Relaxed structures from a DFT study of interstitial Co in HfZrO4 (P21)

They can include metastable forms and reference structures, such as a clean host or a free molecule. Learned potentials proposed many of the starting structures, and made any amorphous part.

A periodic cell (CoHf16O64Zr16, charge +1, atomic moments summing to 2 μB), relaxed in r2SCAN with forces of up to 0.15 eV/Å left:
97
Lattice="-0.0046 0 10.5321 10.0993 0 5.2652 -0.0023 10.1551 5.266" pbc="T T T"
O 2.15 0.704 1.902
Zr 1.195 2.559 2.429
O 2.899 3.238 3.318
O 0.171 1.267 3.787
O 5.196 1.27 3.875
O 0.178 6.36 3.867
O 0.227 3.83 4.013
O 2.827 0.748 4.55
O 7.88 0.749 4.565
O 2.828 5.839 4.557
Hf 3.846 2.546 5.105
Hf 6.214 0.007 5.44
Hf 1.167 5.09 5.433
O 2.184 3.298 5.956
O 7.227 3.294 5.974
O 2.208 8.375 5.966
O 9.904 1.272 6.424
O 4.837 1.283 6.465
O 4.855 6.366 6.461
O 4.848 3.826 6.672
O 2.166 0.722 7.17
O 7.195 0.726 7.179
O 2.159 5.797 7.18
O 7.201 5.815 7.174
Zr 1.247 2.543 7.733
Zr 6.201 2.558 7.719
Zr 1.193 7.635 7.73
Zr 6.207 7.631 7.725
Zr 8.918 5.121 8.035
Zr 3.87 0.012 8.058
Zr 3.871 5.116 8.066
Zr 3.837 10.152 8.061
O 2.904 3.281 8.608
O 7.917 3.292 8.555
O 2.899 8.32 8.608
O 7.924 8.278 8.638
O 0.129 1.28 9.066
O 5.215 1.282 9.132
O 0.196 6.371 9.144
O 5.242 6.356 9.137
O 0.149 3.818 9.326
O 5.256 3.819 9.333
O 0.19 8.9 9.329
O 5.242 8.896 9.329
O 7.884 0.748 9.783
O 2.818 0.776 9.8
O 2.849 5.823 9.832
O 7.911 5.794 9.835
Hf 8.94 2.53 10.158
Hf 3.871 2.556 10.349
Hf 3.881 7.621 10.368
Hf 8.918 7.597 10.386
Hf 1.172 0.003 10.688
Hf 6.218 0.03 10.698
Hf 1.16 5.086 10.687
Hf 6.228 5.087 10.704
Hf 1.178 10.144 10.685
O 7.266 3.233 11.246
O 2.182 3.283 11.204
O 2.208 8.365 11.232
O 7.255 8.377 11.245
O 4.823 1.287 11.738
O 9.918 1.281 11.654
O 4.855 6.359 11.734
O 9.906 6.354 11.746
O 4.832 3.838 11.914
O 4.865 8.893 11.937
O 9.925 8.883 11.93
O 9.905 3.815 11.959
O 2.139 5.785 12.445
O 7.211 5.807 12.44
O 7.213 0.76 12.474
Co 8.551 2.356 12.579
Zr 6.062 2.57 13.039
Zr 1.197 7.615 13.003
Zr 6.227 7.631 13.003
Zr 3.84 5.111 13.337
Zr 8.897 10.14 13.284
Zr 8.915 5.165 13.367
O 2.892 8.338 13.877
O 7.945 8.318 13.873
O 7.776 3.41 13.981
O 5.22 6.359 14.394
O 5.176 3.834 14.616
O 0.179 8.881 14.612
O 5.25 8.905 14.604
O 7.885 5.882 15.109
Hf 3.876 7.633 15.627
Hf 8.922 7.65 15.638
Hf 8.899 2.546 15.656
Hf 6.218 5.086 15.96
O 7.275 8.43 16.531
O 9.896 6.36 16.995
O 9.897 3.816 17.182
O 4.864 8.907 17.191
O 9.94 8.88 17.207
Zr 8.9 10.046 18.625

A periodic cell (CoHf16O64Zr16, atomic moments summing to 1.1 μB), relaxed in r2SCAN with forces of up to 0.13 eV/Å left:
97
Lattice="-0.0046 0 10.5321 10.0993 0 5.2652 -0.0023 10.1551 5.266" pbc="T T T"
O 2.178 0.722 1.905
Zr 1.207 2.547 2.467
Zr 3.897 0.03 2.762
O 2.899 3.24 3.362
O 0.201 1.269 3.86
O 5.25 1.265 3.858
O 0.182 6.337 3.882
O 0.216 3.807 4.071
O 2.868 0.733 4.55
O 7.906 0.739 4.565
O 2.874 5.808 4.589
Hf 3.889 2.524 5.093
Hf 1.194 0.003 5.429
Hf 1.187 5.074 5.446
O 2.23 3.291 5.977
O 7.297 3.256 5.978
O 2.215 8.348 5.964
O 4.878 1.281 6.467
O 9.93 1.268 6.455
O 4.857 6.349 6.474
O 4.908 3.801 6.667
O 2.184 0.731 7.164
O 7.222 0.701 7.188
O 2.16 5.78 7.19
O 7.226 5.777 7.195
Zr 1.204 2.548 7.736
Zr 6.267 2.543 7.731
Zr 1.18 7.623 7.71
Zr 6.246 7.631 7.699
Zr 3.885 5.066 8.023
Zr 8.93 0.003 8.066
Zr 3.886 0.086 8.089
Zr 8.924 5.068 8.069
O 2.928 3.231 8.598
O 7.971 3.236 8.611
O 7.957 8.303 8.597
O 2.889 8.361 8.555
O 0.198 1.264 9.122
O 5.266 1.289 9.143
O 5.256 6.336 9.085
O 0.212 6.354 9.136
O 0.234 3.811 9.336
O 5.27 3.818 9.329
O 0.212 8.889 9.323
O 5.287 8.899 9.278
O 7.919 0.735 9.834
O 2.858 0.8 9.84
O 2.865 5.814 9.788
O 7.913 5.804 9.834
Hf 3.893 7.599 10.18
Hf 8.953 2.533 10.366
Hf 3.898 2.574 10.373
Hf 8.905 7.615 10.381
Hf 1.192 5.095 10.707
Hf 6.255 5.06 10.698
Hf 6.234 10.151 10.703
O 2.233 3.322 11.244
O 7.274 3.268 11.229
O 2.199 8.348 11.205
O 7.241 8.358 11.235
O 4.87 1.283 11.725
O 9.922 1.276 11.734
O 9.909 6.35 11.735
O 4.892 6.357 11.689
O 4.905 3.814 11.942
O 9.941 3.809 11.935
O 4.854 8.908 11.933
O 9.921 8.886 11.933
O 7.206 0.694 12.451
O 2.19 5.834 12.451
O 7.233 5.766 12.456
Co 3.51 7.437 12.579
Zr 6.257 2.542 13.005
Zr 1.046 7.635 13.024
Zr 6.219 7.592 13.02
Zr 8.91 0.018 13.335
Zr 8.94 5.081 13.338
Zr 3.94 5.069 13.398
O 7.977 3.226 13.869
O 7.948 8.327 13.884
O 2.736 8.507 13.97
O 5.402 6.277 14.503
O 5.275 3.777 14.617
O 0.14 8.898 14.619
O 5.226 8.902 14.584
O 7.972 5.776 15.119
Hf 8.961 2.537 15.628
Hf 3.889 7.587 15.579
Hf 8.931 7.615 15.606
Hf 6.265 5.067 15.991
Hf 1.197 10.143 15.955
Hf 6.229 10.153 15.956
O 7.248 8.343 16.477
O 9.895 6.353 17.013
O 9.946 3.816 17.202
O 4.873 8.895 17.172
O 9.888 8.906 17.177

A periodic cell (CoHf16O64Zr16, charge +1, atomic moments summing to 2 μB), relaxed in r2SCAN with forces of up to 0.13 eV/Å left:
97
Lattice="-0.0046 0 10.5321 10.0993 0 5.2652 -0.0023 10.1551 5.266" pbc="T T T"
O 2.163 0.649 1.873
Zr 1.18 2.414 2.418
Zr 3.878 0 2.784
O 2.872 3.284 3.304
O 0.146 1.246 3.838
O 0.178 6.338 3.809
O 5.219 1.275 3.851
O 0.171 3.801 4.119
O 7.88 0.745 4.544
O 2.811 0.797 4.513
O 2.823 5.756 4.534
Hf 3.869 2.552 5.077
Hf 1.161 0.017 5.403
Hf 6.208 0.002 5.415
Hf 1.151 5.049 5.623
O 2.177 8.319 5.94
O 2.203 3.269 5.997
O 7.268 3.3 5.977
O 9.901 1.249 6.433
O 4.833 1.274 6.439
O 4.83 6.342 6.444
O 4.871 3.805 6.643
O 2.137 0.684 7.171
O 7.189 0.702 7.167
O 2.17 5.814 7.222
O 7.184 5.805 7.169
Zr 6.217 2.534 7.718
Zr 1.168 7.647 7.74
Zr 6.214 7.639 7.707
Zr 1.187 2.507 7.761
Zr 8.839 5.065 8.039
Zr 3.889 5.083 8.057
O 7.921 3.243 8.606
O 2.891 3.251 8.6
O 2.888 8.336 8.601
O 7.927 8.32 8.595
O 0.161 1.249 9.116
O 5.218 1.263 9.106
O 0.187 6.338 9.122
O 5.241 6.349 9.107
O 5.248 3.807 9.31
O 0.185 8.882 9.313
O 5.234 8.891 9.31
O 0.183 3.795 9.35
O 2.83 0.742 9.797
O 7.877 0.732 9.812
O 2.861 5.816 9.805
O 7.906 5.816 9.822
Hf 3.871 2.529 10.339
Hf 3.864 7.611 10.347
Hf 8.919 7.611 10.342
Hf 8.908 2.513 10.358
Hf 1.182 5.068 10.652
Hf 6.241 5.069 10.673
O 2.206 3.271 11.212
O 7.26 3.271 11.226
O 2.197 8.404 11.199
O 7.258 8.361 11.217
O 4.842 1.264 11.714
O 9.893 1.268 11.716
O 4.903 6.357 11.692
O 9.863 6.353 11.759
O 4.889 3.794 11.902
O 4.862 8.883 11.91
O 9.908 8.882 11.908
O 9.917 3.788 11.99
O 2.303 5.932 12.328
O 7.184 0.688 12.435
O 7.188 5.763 12.456
Zr 1.165 7.687 12.94
Zr 6.245 2.522 12.982
Zr 6.239 7.634 12.971
Zr 8.89 0.002 13.313
Zr 4.02 5.095 13.271
Zr 8.889 5.081 13.347
Zr 8.885 10.138 13.306
Zr 3.856 10.152 13.306
Co 1.534 4.878 13.735
O 7.936 3.227 13.874
O 2.873 8.326 13.867
O 7.944 8.304 13.861
O 5.253 6.362 14.395
O 5.258 3.811 14.57
O 0.177 8.876 14.562
O 5.227 8.884 14.571
O 7.903 5.802 15.105
Hf 8.91 2.529 15.622
Hf 3.855 7.611 15.604
Hf 8.922 7.607 15.621
Hf 1.163 10.121 15.924
Hf 6.2 10.145 15.938
Hf 6.211 5.081 15.958
O 7.233 8.347 16.474
O 9.935 6.34 16.976
O 9.95 3.802 17.24
O 4.839 8.88 17.168
O 9.886 8.895 17.163

A periodic cell (CoHf16O64Zr16, atomic moments summing to 1.1 μB), relaxed in r2SCAN with forces of up to 0.13 eV/Å left:
97
Lattice="-0.0046 0 10.5321 10.0993 0 5.2652 -0.0023 10.1551 5.266" pbc="T T T"
O 2.164 0.693 1.886
Zr 1.118 2.524 2.383
Zr 3.858 0.003 2.781
O 2.871 3.29 3.325
O 0.154 1.266 3.838
O 5.215 1.272 3.844
O 0.215 6.359 3.854
O 0.168 3.809 4.087
O 7.869 0.711 4.536
O 2.829 0.778 4.536
O 2.866 5.799 4.575
Hf 3.867 2.552 5.073
Hf 1.163 0.029 5.406
Hf 1.163 5.059 5.598
O 7.187 3.231 5.926
O 2.193 3.269 5.99
O 2.192 8.34 5.963
O 9.883 1.232 6.429
O 4.825 1.268 6.442
O 4.847 6.345 6.459
O 4.848 3.81 6.643
O 2.131 0.687 7.181
O 7.18 0.682 7.177
O 2.167 5.814 7.225
O 7.211 5.781 7.162
Zr 6.219 2.537 7.706
Zr 6.231 7.614 7.712
Zr 1.174 2.524 7.755
Zr 1.166 7.641 7.753
Zr 3.857 0.004 8.043
Zr 8.941 5.049 8.027
Zr 3.879 5.08 8.069
O 2.902 3.233 8.588
O 7.927 3.221 8.588
O 2.886 8.331 8.608
O 7.942 8.308 8.591
O 0.155 1.255 9.114
O 5.219 1.265 9.11
O 0.186 6.349 9.144
O 5.241 6.342 9.113
O 0.204 3.805 9.302
O 5.25 3.806 9.308
O 0.188 8.893 9.32
O 5.232 8.879 9.322
O 2.833 0.74 9.804
O 7.886 0.723 9.818
O 2.849 5.801 9.815
O 7.922 5.811 9.812
Hf 3.873 2.529 10.334
Hf 8.905 2.516 10.347
Hf 8.924 7.608 10.345
Hf 3.86 7.6 10.356
Hf 1.167 5.045 10.734
Hf 6.255 5.072 10.666
Hf 6.197 10.149 10.684
O 2.183 3.26 11.188
O 7.245 3.258 11.21
O 2.201 8.412 11.206
O 7.257 8.351 11.215
O 4.844 1.262 11.709
O 9.889 1.274 11.717
O 4.915 6.355 11.694
O 9.87 6.357 11.772
O 4.877 3.793 11.895
O 4.861 8.877 11.923
O 9.914 8.877 11.921
O 9.901 3.793 11.955
O 2.319 5.963 12.339
O 7.187 0.692 12.435
O 7.2 5.758 12.45
Zr 6.234 2.525 12.975
Zr 6.247 7.63 12.975
Zr 1.173 7.697 12.955
Zr 4.014 5.092 13.289
Zr 8.911 5.088 13.347
Zr 8.897 10.151 13.306
Co 1.552 4.886 13.73
O 7.934 3.231 13.849
O 2.877 8.336 13.88
O 7.952 8.302 13.861
O 5.271 6.364 14.401
O 5.26 3.809 14.563
O 0.179 8.89 14.578
O 5.235 8.887 14.576
O 7.909 5.796 15.102
Hf 8.89 2.523 15.585
Hf 3.865 7.614 15.617
Hf 8.927 7.608 15.622
Hf 6.205 10.142 15.945
Hf 6.223 5.073 15.971
Hf 1.168 10.134 15.952
O 7.239 8.346 16.477
O 9.927 6.359 16.999
O 9.755 3.736 17.072
O 4.856 8.88 17.185
O 9.893 8.9 17.168
Zr 8.889 10.153 18.581

A periodic cell (CoHf32O128Zr32, charge +3), relaxed in r2SCAN:
193
Lattice="10.1016 -10.1551 -0.0009 -10.1016 -10.1551 0.0009 -10.097 0 -10.5312" pbc="T T T"
Hf -13.992 -15.21 -10.363
Hf -13.941 -10.182 -10.368
Hf -8.921 -10.15 -10.387
Hf -3.868 -10.144 -10.389
Hf -13.957 -5.055 -10.375
Hf -8.932 -5.058 -10.373
Hf -8.948 -15.135 -10.327
Hf -18.888 -10.444 -10.344
O -7.806 -17 -9.859
O -12.97 -6.875 -9.869
O -7.897 -6.858 -9.87
O -9.832 -18.828 -9.824
O -12.955 -11.96 -9.836
O -7.901 -11.963 -9.833
O -2.812 -11.896 -9.784
O -2.869 -6.822 -9.829
O -7.848 -1.948 -9.74
O -10.284 -8.872 -9.385
O -5.248 -13.956 -9.339
O -10.314 -13.934 -9.322
O -15.311 -8.893 -9.341
O -5.196 -8.882 -9.349
O -10.303 -3.756 -9.319
O -5.254 -3.808 -9.325
O -10.295 -6.324 -9.164
O -10.248 -16.498 -9.078
O -5.209 -16.49 -9.141
O -15.334 -11.43 -9.137
O -10.277 -11.413 -9.147
O -5.217 -11.413 -9.146
O -0.127 -11.337 -9.082
O -5.236 -6.337 -9.144
O -7.924 -9.438 -8.654
O -2.742 -9.327 -8.707
O -7.923 -19.696 -8.567
O -12.997 -14.523 -8.612
O -7.939 -14.52 -8.617
O -2.893 -14.51 -8.634
O -12.983 -9.442 -8.634
O -7.979 -4.415 -8.584
Zr -8.927 -12.675 -8.063
Zr -3.911 -12.703 -8.077
Zr -13.953 -7.619 -8.062
Zr -8.912 -7.597 -8.107
Zr -3.873 -7.581 -8.07
Zr -8.899 -17.81 -8.031
Zr -13.964 -12.696 -8.048
Zr -8.91 -2.561 -7.983
Zr -11.282 -10.151 -7.773
Zr -6.238 -10.143 -7.765
Zr -11.283 -5.059 -7.761
Zr -11.284 -15.235 -7.733
Zr -6.232 -15.219 -7.729
Zr -1.292 -10.274 -7.661
Zr -16.319 -10.162 -7.714
Zr -6.247 -5.075 -7.743
O -7.199 -17.066 -7.232
O -12.259 -11.992 -7.196
O -7.224 -11.97 -7.182
O -12.258 -6.892 -7.238
O -7.18 -6.926 -7.236
O -2.171 -6.891 -7.188
O -2.197 -12.028 -7.144
O -7.218 -1.816 -7.144
O -9.921 -8.897 -6.763
O 0.09 -8.918 -6.82
O -9.915 -13.98 -6.67
O -4.87 -13.967 -6.676
O -14.975 -8.879 -6.673
O -4.847 -8.892 -6.707
O -4.876 -3.807 -6.655
O -9.944 -3.815 -6.65
O -9.891 -16.533 -6.451
O -4.858 -16.496 -6.484
O -14.948 -11.424 -6.46
O -9.914 -11.446 -6.485
O -4.862 -11.43 -6.473
O -9.895 -6.346 -6.509
O -4.846 -6.34 -6.476
O 0.162 -11.46 -6.412
O -7.25 -14.495 -5.98
O -2.202 -14.515 -5.971
O -12.325 -9.398 -6.019
O -7.243 -9.401 -6.02
O -2.236 -9.428 -5.964
O 2.821 -9.379 -5.97
O -7.273 -4.3 -5.99
O -2.21 -4.333 -5.964
Hf -11.309 -7.615 -5.519
Hf -6.185 -7.624 -5.494
Hf -1.184 -7.621 -5.462
Hf -6.224 -17.767 -5.443
Hf -11.288 -12.708 -5.446
Hf -6.227 -12.708 -5.445
Hf -1.199 -12.722 -5.382
Hf -6.215 -2.534 -5.429
Hf -8.896 -10.205 -5.187
Hf -8.935 -15.233 -5.103
Hf -3.884 -15.235 -5.116
Hf -3.899 -10.164 -5.099
Hf 1.191 -10.188 -5.095
Hf -13.973 -10.147 -5.11
Hf -3.879 -5.07 -5.096
Hf -8.947 -5.035 -5.149
O -7.855 -6.811 -4.676
O -2.86 -17.031 -4.593
O -2.872 -11.949 -4.552
O -2.858 -6.874 -4.581
O 2.216 -6.854 -4.573
O -2.832 -1.777 -4.559
O -7.882 -11.968 -4.544
O 2.2 -11.962 -4.547
O -10.263 -8.906 -4.25
O -5.235 -13.953 -4.069
O -5.234 -8.879 -4.097
O -0.174 -8.891 -4.136
O 4.862 -8.873 -4.075
O -0.198 -3.803 -4.065
O -0.199 -13.958 -4.049
O -5.269 -3.812 -4.049
O -5.231 -16.494 -3.882
O -0.231 -16.482 -3.941
O -10.257 -11.427 -3.866
O 4.879 -11.419 -3.868
O -5.267 -6.357 -3.854
O -0.188 -6.349 -3.877
O -5.266 -11.413 -3.849
O -0.185 -11.435 -3.841
O -7.886 -9.426 -3.461
O -2.862 -19.566 -3.379
O 2.138 -14.559 -3.354
O -7.935 -14.494 -3.352
O -2.881 -14.508 -3.358
O 2.159 -9.456 -3.352
O -2.898 -9.445 -3.354
O -2.9 -4.364 -3.351
Zr -8.937 -7.625 -3.15
Zr -3.882 -17.756 -2.832
Zr -8.922 -12.69 -2.801
Zr -3.874 -12.672 -2.802
Zr 1.187 -12.688 -2.785
Zr -3.842 -7.605 -2.837
Zr 1.187 -7.611 -2.821
Zr -3.869 -2.525 -2.804
Zr -6.244 -15.242 -2.484
Zr -1.222 -15.204 -2.491
Zr -11.289 -10.164 -2.532
Zr -6.231 -10.125 -2.517
Zr -1.184 -10.149 -2.487
Zr 3.871 -10.141 -2.476
Zr -1.175 -5.068 -2.489
Zr -6.24 -5.028 -2.488
O -2.145 -17.034 -1.94
O -2.166 -11.985 -1.922
O 2.902 -11.989 -1.928
O -2.164 -6.894 -1.941
O 2.903 -6.914 -1.943
O -2.182 -1.796 -1.919
O -7.332 -11.79 -1.779
O -7.38 -7.04 -1.831
O -9.884 -8.818 -1.705
O -4.879 -13.951 -1.411
O 0.175 -13.995 -1.393
O -4.905 -8.874 -1.415
O 0.172 -8.884 -1.446
O 5.257 -8.881 -1.421
O -4.883 -3.795 -1.411
O 0.173 -3.792 -1.406
O -4.867 -6.315 -1.251
O -4.85 -16.491 -1.214
O -9.962 -11.415 -1.186
O -4.869 -11.411 -1.226
O 0.197 -11.435 -1.207
O 5.255 -11.415 -1.2
O 0.198 -6.332 -1.221
O 0.259 -16.571 -1.092
O -2.206 -14.494 -0.714
O 2.837 -14.489 -0.723
O -2.21 -9.412 -0.724
O 2.863 -9.412 -0.717
O 7.934 -9.398 -0.739
O -2.211 -4.302 -0.719
O 2.841 -4.305 -0.73
Co 1.425 -17.997 -0.62
O -7.358 -9.235 -0.622
Hf -1.318 -17.77 -0.199
Hf -6.169 -12.723 -0.18
Hf -1.184 -12.683 -0.178
Hf 3.872 -12.681 -0.182
Hf -1.172 -7.606 -0.196
Hf 3.879 -7.613 -0.182
Hf -1.206 -2.539 -0.176
Hf -6.021 -7.581 -0.136

A periodic cell (CoHf32O128Zr32, charge +1, atomic moments summing to 2 μB), relaxed in r2SCAN:
193
Lattice="10.1016 -10.1551 -0.0009 -10.1016 -10.1551 0.0009 -10.097 0 -10.5312" pbc="T T T"
Hf -13.989 -15.225 -10.353
Hf -9.096 -15.204 -10.396
Hf -13.968 -10.166 -10.358
Hf -8.925 -10.146 -10.356
Hf -3.873 -10.136 -10.351
Hf -13.898 -5.087 -10.352
Hf -8.931 -5.069 -10.353
Hf -19.05 -10.153 -10.35
O -7.895 -17.027 -9.864
Co -6.582 -15.429 -9.945
O -12.958 -11.948 -9.82
O -7.888 -11.938 -9.817
O -2.846 -11.941 -9.825
O -12.933 -6.868 -9.814
O -7.906 -6.87 -9.825
O -2.859 -6.878 -9.826
O -7.904 -1.787 -9.825
O -5.241 -13.949 -9.361
O -10.327 -13.935 -9.314
O -15.332 -8.893 -9.335
O -10.297 -8.877 -9.328
O -5.248 -8.873 -9.323
O -0.195 -8.867 -9.322
O -10.302 -3.793 -9.327
O -5.252 -3.798 -9.321
O -10.3 -16.485 -9.135
O -15.336 -11.421 -9.121
O -10.274 -11.416 -9.123
O -5.229 -11.41 -9.132
O -0.182 -11.407 -9.124
O -10.285 -6.336 -9.121
O -5.237 -6.338 -9.116
O -5.196 -16.489 -9.043
O -7.931 -19.57 -8.621
O -7.922 -14.573 -8.639
O -13.007 -14.526 -8.595
O -2.887 -14.507 -8.6
O -12.989 -9.445 -8.605
O -7.946 -9.443 -8.603
O -2.891 -9.439 -8.605
O -7.952 -4.365 -8.601
Zr -8.923 -17.748 -8.057
Zr -8.905 -12.679 -8.063
Zr -3.86 -12.672 -8.063
Zr -8.918 -7.601 -8.06
Zr -3.875 -7.598 -8.056
Zr -8.92 -2.527 -8.059
Zr -13.978 -12.684 -8.049
Zr -13.955 -7.625 -8.035
Zr -11.305 -15.217 -7.713
Zr -16.339 -10.149 -7.726
Zr -11.278 -10.145 -7.729
Zr -6.236 -10.137 -7.731
Zr -1.184 -10.136 -7.727
Zr -11.278 -5.06 -7.72
Zr -6.24 -5.063 -7.727
Zr -6.213 -15.238 -7.527
O -12.258 -11.984 -7.184
O -7.198 -11.995 -7.182
O -2.163 -11.979 -7.182
O -12.266 -6.897 -7.174
O -7.209 -6.907 -7.186
O -2.16 -6.903 -7.181
O -7.213 -1.825 -7.184
O -7.219 -17.063 -7.144
O -9.912 -13.96 -6.67
O -14.98 -8.884 -6.662
O -9.924 -8.878 -6.665
O -4.869 -8.877 -6.668
O 0.188 -8.873 -6.669
O -9.921 -3.797 -6.663
O -4.872 -3.803 -6.661
O -4.831 -13.942 -6.611
O -9.91 -16.493 -6.461
O -14.959 -11.418 -6.46
O -9.896 -11.42 -6.469
O -4.852 -11.407 -6.467
O 0.189 -11.413 -6.46
O -9.91 -6.338 -6.464
O -4.86 -6.338 -6.454
O -4.859 -16.51 -6.389
O -12.309 -9.407 -5.965
O -7.253 -9.415 -5.965
O -2.196 -9.408 -5.963
O 2.847 -9.425 -5.958
O -7.258 -4.328 -5.964
O -2.2 -4.331 -5.956
O -7.274 -14.45 -5.914
O -2.192 -14.494 -5.947
Hf -6.237 -17.794 -5.393
Hf -11.274 -12.682 -5.437
Hf -6.214 -12.66 -5.409
Hf -1.176 -12.687 -5.426
Hf -11.278 -7.609 -5.428
Hf -6.229 -7.616 -5.437
Hf -1.175 -7.611 -5.432
Hf -6.229 -2.531 -5.432
Hf -8.953 -15.228 -5.073
Hf -3.864 -15.223 -5.057
Hf -13.976 -10.16 -5.089
Hf 1.169 -10.153 -5.088
Hf -8.933 -10.146 -5.097
Hf -3.872 -10.143 -5.099
Hf -8.936 -5.069 -5.1
Hf -3.879 -5.073 -5.095
O 2.194 -11.951 -4.557
O -7.893 -11.932 -4.551
O -2.851 -11.947 -4.556
O -7.901 -6.866 -4.567
O -2.851 -6.875 -4.559
O 2.195 -6.863 -4.551
O -2.85 -1.8 -4.562
O -2.84 -17.019 -4.542
O -0.201 -13.954 -4.062
O -10.302 -8.878 -4.065
O -5.247 -8.88 -4.072
O -0.199 -8.877 -4.062
O 4.861 -8.886 -4.056
O -5.254 -3.807 -4.071
O -0.208 -3.797 -4.062
O -5.26 -13.951 -4.042
O -0.185 -16.493 -3.865
O -10.284 -11.418 -3.866
O -5.227 -11.417 -3.868
O -0.182 -11.417 -3.851
O 4.867 -11.422 -3.858
O -5.226 -6.344 -3.851
O -0.19 -6.339 -3.858
O -5.236 -16.499 -3.83
O 2.151 -14.515 -3.355
O -2.896 -19.604 -3.338
O -7.965 -14.531 -3.323
O -2.908 -14.509 -3.325
O -7.95 -9.441 -3.349
O -2.891 -9.435 -3.344
O 2.16 -9.427 -3.347
O -2.904 -4.374 -3.333
Zr -3.875 -17.76 -2.783
Zr -8.921 -12.685 -2.792
Zr -3.88 -12.675 -2.781
Zr 1.182 -12.68 -2.792
Zr -8.929 -7.608 -2.808
Zr -3.861 -7.61 -2.798
Zr 1.182 -7.599 -2.788
Zr -3.871 -2.531 -2.796
Zr -6.244 -15.217 -2.45
Zr -1.21 -15.227 -2.482
Zr -6.247 -10.169 -2.497
Zr -11.288 -10.146 -2.471
Zr -1.184 -10.139 -2.465
Zr 3.868 -10.123 -2.471
Zr -6.244 -5.075 -2.505
Zr -1.181 -5.06 -2.47
O -2.171 -17.062 -1.915
O -7.205 -12.003 -1.928
O -2.172 -11.968 -1.912
O 2.886 -11.935 -1.928
O -7.216 -6.917 -1.943
O -2.177 -6.888 -1.904
O 2.887 -6.908 -1.912
O -2.158 -1.831 -1.922
O -4.874 -13.954 -1.389
O 0.122 -13.951 -1.413
O -9.926 -8.879 -1.399
O -4.88 -8.9 -1.425
O 0.177 -8.878 -1.399
O 5.23 -8.872 -1.391
O -4.916 -3.801 -1.414
O 0.176 -3.797 -1.397
O -4.865 -16.491 -1.184
O 0.163 -16.5 -1.212
O -9.907 -11.414 -1.198
O -4.864 -11.42 -1.195
O 0.192 -11.418 -1.192
O 5.26 -11.398 -1.207
O 0.186 -6.335 -1.196
O -4.894 -6.341 -1.143
O 2.699 -14.357 -0.791
O -2.213 -14.489 -0.689
O -7.271 -9.459 -0.727
O -2.208 -9.404 -0.699
O 2.85 -9.409 -0.693
O 7.9 -9.415 -0.698
O -2.195 -4.312 -0.706
O 2.842 -4.333 -0.686
Hf -1.202 -17.781 -0.168
Hf -6.232 -12.691 -0.159
Hf -1.198 -12.671 -0.171
Hf 3.888 -12.618 -0.201
Hf -6.235 -7.738 -0.217
Hf -1.166 -7.613 -0.164
Hf 3.87 -7.605 -0.158
Hf -1.169 -2.517 -0.166
